First-principles data

[HSE06 hybrid DFT] BaGaTeO6 (space group P-31c): size of the largest magnetic moment inside any oxygen atomic sphere = 0.32 Bohr magnetons
[r²SCAN+U shifted to the HSE06 gap] ScHfV2O6 (space group P1): direct absorption coefficient at 589 nm = 32 per μm
[r²SCAN + spin-orbit coupling] Ni₂PtZn intermetallic (space group No. 123): MAE per unit volume = -0.72 MJ/m³, magnetic anisotropy energy (MAE) = -0.11 meV per magnetic atom
[r²SCAN+rVV10 shifted to the HSE06 gap] K2Cu2PdBr6 (space group C2/m): direct absorption coefficient at 589 nm = 16 per μm
[r2SCAN meta-GGA] iridium copper boride Ir₂CuB (space group No. 63): zz component of the Ir electric-field-gradient tensor in its principal axis system = -15.2 ×10²¹ V/m², EFG asymmetry (Ir) = 0.23, absolute value of eQV_zz/h at the iridium nucleus = 299 MHz, frequency of the uppermost Ir NQR line = 151 MHz
[r2SCAN meta-GGA] Ca₄(CN₂)N₂ (space group No. 62), 300 K: τ_median of heat carriers along the axis of largest κ = 2.0 ps
[r²SCAN with HSE06 band edges] bismuth gallium oxide Bi₂₅GaO₃₉ (space group No. 1), magnesium-on-gallium substitution (Mg_Ga), growth conditions most conducive to defect formation (remark: further charges may be stable): ΔHf (EF = E_VBM + Eg/2) = 0.91 eV
[r²SCAN+rVV10] mercury rhenium fluoride Hg₂ReF₆ (space group No. 162): zz component of the Hg electric-field-gradient tensor in its principal axis system = 10.3 ×10²¹ V/m², EFG asymmetry (Hg) = 0.01, absolute value of eQV_zz/h at the mercury nucleus = 96.8 MHz, frequency of the uppermost Hg NQR line = 48.4 MHz
[r2SCAN meta-GGA] Ti₂Pd₃Au₂ intermetallic (space group No. 12): zz component of the Au electric-field-gradient tensor in its principal axis system = -6.45 ×10²¹ V/m², EFG asymmetry (Au) = 0.78
[r²SCAN + spin-orbit coupling] Bi3AsS6 (space group P21/m) (remark: The undoped crystal's own electrons and holes change the coefficient by 10 μV/K or more up to 10¹⁸ per cm³ at 600 K and up to 10²⁰ at 900 K, and the second set's often at heavier doping and lower temperature too. Those values, of which some even have their sign reversed, hang on the gap, and on giving electrons and holes the same relaxation time. r2SCAN usually makes a gap too narrow. HSE06 gives these bands a gap of 0.95 eV): S (undoped, highest-σ direction, 300 K) = -806 μV/K, thermopower S at 300 K (undoped, direction of second-highest electrical conductivity) = -405 μV/K
[r2SCAN meta-GGA] barium iron selenide Ba₂FeSe₃ (space group No. 62): antiferromagnetic-to-paramagnetic transition temperature = 29 K
[r2SCAN meta-GGA] ZnInGaSe₂S₂ (space group No. 5): hole polaron effective mass = 0.84 mₑ
[r2SCAN meta-GGA] Y₀.₃₇₅Gd₀.₆₂₅AlO₃ (space group No. 62), substitutionally disordered alloy: net spin magnetization = 0.00 μB per atom
[r²SCAN + spin-orbit coupling] D023 HfAl₃, conduction electrons (remark: The undoped crystal's own electrons and holes change the coefficient by 10 μV/K or more up to 10²¹ per cm³ at 300 K, up to 10²¹ at 600 K and up to 10²¹ at 900 K, and the second set's often at heavier doping and lower temperature too. Those values, of which some even have their sign reversed, hang on the overlap, and on giving electrons and holes the same relaxation time): maximum PF/τ at 600 K = 0.014 ×10¹⁰ W/(m K² s)
[r²SCAN+rVV10 with HSE06 band edges] 2D heterostructure BiClTe/WSeTe: conduction band offset ΔEc (positive if lower in WSeTe) = -1.327 eV
[r²SCAN+rVV10] hexagonal Si₃N₄(0001) on a hexagonal ZnS(0001)A [4H polytype] substrate: work of interfacial separation = 1.84 J/m², minimum atom–atom distance between film and substrate = 1.92 Å, interfacial dipole = 1.89 eV
[r2SCAN meta-GGA] niobium gold carbide Nb₂AuC (space group No. 166): absolute value of eQV_zz/h at the gold nucleus = 397 MHz, frequency of the uppermost Au NQR line = 199 MHz, zz component of the C electric-field-gradient tensor in its principal axis system = -0.01 ×10²¹ V/m²
[r2SCAN meta-GGA] Mg₂IrPd intermetallic (space group No. 123), 193Ir Mössbauer parameters: quadrupole splitting (QS) at the Ir site = -1.46 mm/s, zz component of the Ir electric-field-gradient tensor in its principal axis system = -9.50 ×10²¹ V/m², EFG asymmetry (Ir) = 0.00
[r²SCAN with HSE06 band edges] monoclinic Bi₄Ti₃O₁₂, chlorine-on-oxygen substitution (Cl_O), Wyckoff site 2a, x = 0.22, y = 0.3, z = 0.19 (remark: further charges may be stable): relaxation energy E_rel (hole capture, initial charge 0) = 0.40 eV, average phonon energy for hole capture in charge state 0 = 62 meV, emission peak energy for radiative hole capture in charge state 0 = 2.92 eV, PL FWHM (300 K, hole capture, initial charge 0) = 0.41 eV
[r2SCAN meta-GGA] LiHgInF6 (space group P42nm): EFG asymmetry (Li) = 0.29, zz component of the Hg electric-field-gradient tensor in its principal axis system = 12.4 ×10²¹ V/m², EFG asymmetry (Hg) = 0.25
[r²SCAN+rVV10] potassium thallium osmium chloride KTlOsCl₆ (space group No. 5): net spin moment = 0.0 μB per atom
[r2SCAN meta-GGA] AuSbO4 (space group Cc): one-dimensional r.m.s. amplitude of vibration of gold atoms at 298 K = 0.058 Å, one-dimensional r.m.s. amplitude of vibration of antimony atoms at 298 K = 0.056 Å, one-dimensional r.m.s. amplitude of vibration of oxygen atoms at 298 K = 0.086 Å
[GW (G0W0@r²SCAN)] Cu₂CdSiTeSe₃ (space group No. 8): calculated lowest direct bandgap = 1.40 eV, calculated band gap with SOC = 1.33 eV, calculated lowest direct bandgap including spin-orbit interaction = 1.33 eV
[r2SCAN meta-GGA] gadolinium gold aluminum germanide GdAuAl₄Ge₂ (space group No. 166): zz component of the Au electric-field-gradient tensor in its principal axis system = 7.05 ×10²¹ V/m², EFG asymmetry (Au) = 0.00
[r2SCAN meta-GGA] Ca₅PdAu₂ intermetallic (space group No. 55): zz component of the Au electric-field-gradient tensor in its principal axis system = 6.04 ×10²¹ V/m², EFG asymmetry (Au) = 0.32
[r2SCAN meta-GGA] Ag₆CrSiO₈ (space group No. 141), 300 K: median phonon mean free path for heat conduction = 9.9 nm
[r2SCAN meta-GGA] potassium iridium fluoride K₃IrF₇ (space group No. 8): zz component of the Ir electric-field-gradient tensor in its principal axis system = -40.8 ×10²¹ V/m², EFG asymmetry (Ir) = 0.15, absolute value of eQV_zz/h at the iridium nucleus = 805 MHz, frequency of the uppermost Ir NQR line = 404 MHz
[r²SCAN + spin-orbit coupling] FeRhPdPt (space group I-4m2): orbital magnetic moment of iron with spins along c = 0.067 Bohr magnetons, orbital magnetic moment of rhodium with spins along c = 0.076 Bohr magnetons, orbital magnetic moment of palladium with spins along c = 0.004 Bohr magnetons, orbital magnetic moment of platinum with spins along c = 0.135 Bohr magnetons, mL(Fe) with spins along the a direction = 0.081 Bohr magnetons, mL(Rh) with spins along the a direction = 0.066 Bohr magnetons
[r2SCAN meta-GGA] strontium iridium oxide Sr₄IrO₆ (space group No. 167): zz component of the Ir electric-field-gradient tensor in its principal axis system = -28.5 ×10²¹ V/m², EFG asymmetry (Ir) = 0.61, absolute value of eQV_zz/h at the iridium nucleus = 563 MHz, frequency of the uppermost Ir NQR line = 298 MHz
[r2SCAN meta-GGA] Sr3Pt2Ga4 (space group C2/m): zz component of the Pt electric-field-gradient tensor in its principal axis system = 25.2 ×10²¹ V/m², EFG asymmetry (Pt) = 0.45
[r2SCAN meta-GGA] amorphous Co51Fe23Nb15B11 (remark: a learned potential made the glass; the density missed its lab check): mean coordination by solid-angle shells = 12.173, mean bond length by solid-angle shells = 2.534 Å
[r²SCAN+rVV10] cesium actinium mercury telluride CsAcHgTe₃ (space group No. 63): absolute value of eQV_zz/h at the mercury nucleus = 159 MHz, frequency of the uppermost Hg NQR line = 80.9 MHz, EFG asymmetry (Ac) = 0.04